DFT results

low-density amorphous InGaZnO<sub>4</sub> (5.53 g/cm³), In atom (bonded to 5 O; to 6 O without the defect; 2.44 Å from the defect) at an O vacancy holding one H (charge +1; as H on metal; the missing O was bonded to 3 In and 1 Ga; nearest metals Ga at 1.9 Å, In at 2.2 Å, In at 2.4 Å, In at 2.6 Å and Zn at 3.3 Å)
functional: r2SCAN
remark: not checked against measurements; a learned potential made the glass; includes a lasting rearrangement of the glass; without the cell's charged background, about 0.2 eV higher per unit of positive charge; with the core hole its sign may differ
ΔE<sub>B</sub>(In 1s, initial state) with respect to the pristine-film In average: -0.05 eV
initial-state In 1s core-level binding energy shift relative to the same atom in the defect-free structure: -0.02 eV

amorphous In-Ga-Zn oxide (In:Ga:Zn = 10:1:1), In atom (bonded to 5 O and 1 H; to 6 O without the defect; 2.12 Å from the defect) at an O vacancy holding one H (charge +1; as H on metal; the missing O was bonded to 3 In; nearest metals In at 2.1 Å, In at 2.2 Å, In at 2.3 Å, In at 3.5 Å and In at 3.8 Å)
functional: r2SCAN
remark: not checked against measurements; a learned potential made the glass; without the cell's charged background, about 0.2 eV higher per unit of positive charge; with the core hole its sign may differ
ΔE<sub>B</sub>(In 1s, initial state) with respect to the pristine-film In average: 0.18 eV
initial-state In 1s core-level binding energy shift relative to the same atom in the defect-free structure: 0.60 eV

amorphous In-Ga-Zn oxide (In:Ga:Zn = 5:1:6), In atom (bonded to 5 O; 3.77 Å from the defect) at interstitial H (charge -1; as a hydroxyl; nearest metals In at 2.5 Å, In at 2.6 Å, Zn at 2.6 Å, Zn at 2.7 Å and In at 2.9 Å)
functional: r2SCAN
remark: not checked against measurements; a learned potential made the glass; it may ionize in a larger cell; metals trap two of the electrons, and in HSE06 such forms are almost never as stable as charge +1; includes a lasting rearrangement of the glass; without the cell's charged background, about 0.2 eV higher per unit of positive charge; with the core hole its sign may differ
ΔE<sub>B</sub>(In 1s, initial state) with respect to the pristine-film In average: 0.30 eV
initial-state In 1s core-level binding energy shift relative to the same atom in the defect-free structure: 0.09 eV

amorphous InGaZnO_x (In/Ga/Zn molar ratio 1/1/2), In atom (bonded to 5 O and 1 H; to 5 O without the defect; 1.87 Å from the defect) at interstitial H (charge -1; as H on metal; nearest metals In at 1.8 Å, In at 1.9 Å, Zn at 2.2 Å, Zn at 2.9 Å and Zn at 3.2 Å)
functional: r2SCAN
remark: not checked against measurements; a learned potential made the glass; usually not the lowest form at this charge; includes a lasting rearrangement of the glass; without the cell's charged background, about 0.2 eV higher per unit of positive charge; with the core hole its sign may differ
ΔE<sub>B</sub>(In 1s, initial state) with respect to the pristine-film In average: 0.02 eV
initial-state In 1s core-level binding energy shift relative to the same atom in the defect-free structure: 0.04 eV

amorphous In2O3, In atom (bonded to 5 O; 3.63 Å from the defect) at an O vacancy holding two H (charge 0; as two H on metals; the missing O was bonded to 4 In; nearest metals In at 2.0 Å, In at 2.2 Å, In at 2.3 Å, In at 2.6 Å and In at 3.7 Å)
functional: r2SCAN
remark: not checked against measurements; a learned potential made the glass; with the core hole its sign may differ
ΔE<sub>B</sub>(In 1s, initial state) with respect to the pristine-film In average: -0.03 eV
initial-state In 1s core-level binding energy shift relative to the same atom in the defect-free structure: 0.08 eV

amorphous InGaZnO_x (In/Ga/Zn molar ratio 4/1/1), In atom (bonded to 5 O; to 6 O without the defect; 2.61 Å from the defect) at interstitial H (charge +1; as a hydroxyl; nearest metals Zn at 2.3 Å, In at 2.6 Å, Ga at 2.7 Å, In at 2.7 Å and In at 2.9 Å)
functional: r2SCAN
remark: not checked against measurements; a learned potential made the glass; includes a lasting rearrangement of the glass; without the cell's charged background, about 0.2 eV higher per unit of positive charge; with the core hole its sign may differ
ΔE<sub>B</sub>(In 1s, initial state) with respect to the pristine-film In average: 0.39 eV
initial-state In 1s core-level binding energy shift relative to the same atom in the defect-free structure: 0.37 eV

amorphous In-Ga-Zn oxide (In:Ga:Zn = 2:1:2), In atom (neighbours O at 2.07, 2.12, 2.23 and 2.31 Å; H at 1.83 Å; nearest metal Zn at 3.17 Å; 1.83 Å from the defect) at an O vacancy holding one H (charge +1; as H on metal; the missing O was bonded to 3 In; nearest metals In at 2.1 Å, In at 2.1 Å, In at 2.6 Å, In at 3.3 Å and Zn at 3.5 Å)
functional: r2SCAN
remark: not checked against measurements; a learned potential made the glass; without the cell's charged background, about 0.2 eV higher per unit of positive charge; with the core hole its sign may differ
ΔE<sub>B</sub>(In 1s, initial state) with respect to the pristine-film In average: 0.41 eV
initial-state In 1s core-level binding energy shift relative to the same atom in the defect-free structure: 0.34 eV

In-Ga-O in the amorphous phase (In:Ga at. ratio 1:1), In atom (bonded to 5 O; to 6 O without the defect; 3.55 Å from the defect) at interstitial H (charge -1; as H on metal; nearest metals In at 1.8 Å, Ga at 2.7 Å, In at 2.8 Å, Ga at 2.9 Å and Ga at 3.1 Å)
functional: r2SCAN
remark: not checked against measurements; a learned potential made the glass; usually not the lowest form at this charge; without the cell's charged background, about 0.2 eV higher per unit of positive charge; with the core hole its sign may differ
ΔE<sub>B</sub>(In 1s, initial state) with respect to the pristine-film In average: -0.17 eV
initial-state In 1s core-level binding energy shift relative to the same atom in the defect-free structure: 0.04 eV

amorphous In-Ga-Zn oxide (In:Ga:Zn = 3:1:1), In atom (bonded to 5 O; 3.60 Å from the defect) at interstitial H (charge -1; as H on metal; nearest metals Zn at 1.6 Å, Zn at 1.7 Å, In at 2.6 Å, In at 2.7 Å and In at 3.5 Å)
functional: r2SCAN
remark: not checked against measurements; a learned potential made the glass; usually not the lowest form at this charge; includes a lasting rearrangement of the glass; without the cell's charged background, about 0.2 eV higher per unit of positive charge; with the core hole its sign may differ
ΔE<sub>B</sub>(In 1s, initial state) with respect to the pristine-film In average: 0.32 eV
initial-state In 1s core-level binding energy shift relative to the same atom in the defect-free structure: -0.04 eV

amorphous InGaZnO_x (In/Ga/Zn molar ratio 2/1/1), In atom (bonded to 6 O; 3.99 Å from the defect) at an O vacancy holding two H (charge +2; as one H on metal and a hydroxyl; the missing O was bonded to 2 In and 2 Zn; nearest metals Zn at 1.9 Å, In at 2.2 Å, In at 2.2 Å, Zn at 2.6 Å and Zn at 3.5 Å)
functional: r2SCAN
remark: not checked against measurements; a learned potential made the glass; without the cell's charged background, about 0.2 eV higher per unit of positive charge; with the core hole its sign may differ
ΔE<sub>B</sub>(In 1s, initial state) with respect to the pristine-film In average: 0.15 eV
initial-state In 1s core-level binding energy shift relative to the same atom in the defect-free structure: 0.01 eV

amorphous InGaZnO_x (In/Ga/Zn molar ratio 1/3/2), In atom (bonded to 5 O; 2.76 Å from the defect) at interstitial H (charge -1; as a hydroxyl; nearest metals Ga at 2.4 Å, In at 2.7 Å, In at 2.8 Å, Ga at 3.1 Å and Zn at 3.4 Å)
functional: r2SCAN
remark: not checked against measurements; a learned potential made the glass; metals trap two of the electrons, and in HSE06 such forms are almost never as stable as charge +1; without the cell's charged background, about 0.2 eV higher per unit of positive charge; with the core hole its sign may differ
ΔE<sub>B</sub>(In 1s, initial state) with respect to the pristine-film In average: -0.20 eV
initial-state In 1s core-level binding energy shift relative to the same atom in the defect-free structure: 0.24 eV

amorphous InGaZnO_x (In/Ga/Zn molar ratio 3/2/1), In atom (bonded to 5 O; 3.15 Å from the defect) at interstitial H (charge -1; as H on metal; nearest metals Zn at 1.8 Å, In at 1.9 Å, Ga at 2.9 Å, Zn at 3.1 Å and In at 3.1 Å)
functional: r2SCAN
remark: not checked against measurements; a learned potential made the glass; usually not the lowest form at this charge; without the cell's charged background, about 0.2 eV higher per unit of positive charge; with the core hole its sign may differ
ΔE<sub>B</sub>(In 1s, initial state) with respect to the pristine-film In average: 0.12 eV
initial-state In 1s core-level binding energy shift relative to the same atom in the defect-free structure: -0.10 eV

amorphous InGaZnO_x (In/Ga/Zn molar ratio 3/1/2), In atom (with a share of the trapped electrons; neighbours O at 2.10, 2.12, 2.13 and 2.42 Å; nearest metal In at 2.67 Å; 2.7 Å from the defect) at interstitial H (charge -1; as a hydroxyl; nearest metals Zn at 2.5 Å, Ga at 2.6 Å, Zn at 2.6 Å, Zn at 2.6 Å and In at 2.7 Å)
functional: r2SCAN
remark: not checked against measurements; a learned potential made the glass; it may ionize in a larger cell; metals trap two of the electrons, and in HSE06 such forms are almost never as stable as charge +1; includes a lasting rearrangement of the glass; without the cell's charged background, about 0.2 eV higher per unit of positive charge; with the core hole its sign may differ
ΔE<sub>B</sub>(In 1s, initial state) with respect to the pristine-film In average: 0.43 eV
initial-state In 1s core-level binding energy shift relative to the same atom in the defect-free structure: -0.07 eV

amorphous InGaZnO_x (In/Ga/Zn molar ratio 2/1/3), In atom (bonded to 5 O and 1 H; to 6 O without the defect; 2.11 Å from the defect) at an O vacancy holding one H (charge -1; as H on metal; the missing O was bonded to 2 In and 1 Zn; nearest metals Zn at 1.8 Å, In at 2.1 Å, In at 2.3 Å, In at 3.3 Å and In at 3.4 Å)
functional: r2SCAN
remark: not checked against measurements; a learned potential made the glass; metals trap two of the electrons, and in HSE06 such forms are almost never as stable as charge +1; includes a lasting rearrangement of the glass; without the cell's charged background, about 0.2 eV higher per unit of positive charge; with the core hole its sign may differ
ΔE<sub>B</sub>(In 1s, initial state) with respect to the pristine-film In average: -0.38 eV
initial-state In 1s core-level binding energy shift relative to the same atom in the defect-free structure: 0.56 eV

amorphous InGaZnO_x (In/Ga/Zn molar ratio 4/2/3), In atom (bonded to 5 O; 3.83 Å from the defect) at an O vacancy holding one H (charge +1; as H on metal; the missing O was bonded to 1 In, 1 Ga and 1 Zn; nearest metals Ga at 1.8 Å, In at 2.1 Å, Zn at 2.4 Å, In at 3.2 Å and Zn at 3.3 Å)
functional: r2SCAN
remark: not checked against measurements; a learned potential made the glass; without the cell's charged background, about 0.2 eV higher per unit of positive charge; with the core hole its sign may differ
ΔE<sub>B</sub>(In 1s, initial state) with respect to the pristine-film In average: 0.42 eV
initial-state In 1s core-level binding energy shift relative to the same atom in the defect-free structure: 0.24 eV

amorphous InGaZnO_x (In/Ga/Zn molar ratio 1/2/1), In atom (with a share of the trapped electrons; neighbours O at 2.07, 2.15, 2.41 and 2.58 Å; nearest metal Ga at 2.64 Å; 1.35 Å from the defect) at an O vacancy (charge 0; the missing O was bonded to 3 In and 1 Ga; nearest metals In at 1.3 Å, Ga at 2.0 Å, In at 2.4 Å, In at 2.5 Å and Zn at 3.1 Å)
functional: r2SCAN
remark: not checked against measurements; a learned potential made the glass; with the core hole its sign may differ
ΔE<sub>B</sub>(In 1s, initial state) with respect to the pristine-film In average: 0.61 eV
initial-state In 1s core-level binding energy shift relative to the same atom in the defect-free structure: 0.36 eV

amorphous In-Zn oxide (In:Zn = 5:1), In atom (bonded to 6 O; to 5 O without the defect; 3.30 Å from the defect) at an O vacancy holding one H (charge +1; as H on metal; the missing O was bonded to 3 In and 1 Zn; nearest metals In at 2.0 Å, Zn at 2.5 Å, In at 2.6 Å, In at 2.8 Å and In at 3.0 Å)
functional: r2SCAN
remark: not checked against measurements; a learned potential made the glass; without the cell's charged background, about 0.2 eV higher per unit of positive charge; with the core hole its sign may differ
ΔE<sub>B</sub>(In 1s, initial state) with respect to the pristine-film In average: 0.36 eV
initial-state In 1s core-level binding energy shift relative to the same atom in the defect-free structure: 0.10 eV

amorphous InGaZnO_x (In/Ga/Zn molar ratio 1/1/4), In atom (bonded to 6 O; 2.72 Å from the defect) at interstitial H (charge -1; as a hydroxyl; nearest metals Ga at 2.5 Å, In at 2.5 Å, In at 2.6 Å, In at 2.7 Å and Zn at 2.8 Å)
functional: r2SCAN
remark: not checked against measurements; a learned potential made the glass; it may ionize in a larger cell; metals trap two of the electrons, and in HSE06 such forms are almost never as stable as charge +1; includes a lasting rearrangement of the glass; without the cell's charged background, about 0.2 eV higher per unit of positive charge; with the core hole its sign may differ
ΔE<sub>B</sub>(In 1s, initial state) with respect to the pristine-film In average: 0.07 eV
initial-state In 1s core-level binding energy shift relative to the same atom in the defect-free structure: 0.19 eV

amorphous In-Ga oxide (In:Ga = 3:1), In atom (bonded to 5 O; 2.58 Å from the defect) at interstitial H (charge +1; as a hydroxyl; nearest metals Ga at 2.4 Å, In at 2.5 Å, Ga at 2.5 Å, In at 2.6 Å and In at 3.3 Å)
functional: r2SCAN
remark: not checked against measurements; a learned potential made the glass; without the cell's charged background, about 0.2 eV higher per unit of positive charge; with the core hole its sign may differ
ΔE<sub>B</sub>(In 1s, initial state) with respect to the pristine-film In average: -0.06 eV
initial-state In 1s core-level binding energy shift relative to the same atom in the defect-free structure: 0.13 eV

In-Zn-O in the amorphous phase (In:Zn at. ratio 1:1), In atom (bonded to 5 O; to 6 O without the defect; 2.53 Å from the defect) at an O vacancy holding one H (charge +1; as H on metal; the missing O was bonded to 4 In; nearest metals In at 2.1 Å, In at 2.1 Å, In at 2.4 Å, In at 2.5 Å and In at 3.6 Å)
functional: r2SCAN
remark: not checked against measurements; a learned potential made the glass; without the cell's charged background, about 0.2 eV higher per unit of positive charge; with the core hole its sign may differ
ΔE<sub>B</sub>(In 1s, initial state) with respect to the pristine-film In average: 0.03 eV
initial-state In 1s core-level binding energy shift relative to the same atom in the defect-free structure: 0.29 eV